Within DFT (LDA), the (110) facet of Mg₂La₃Ag (P4/mmm) (t_film = 11.0 Å) is found to have a computed band gap of 0.00 eV.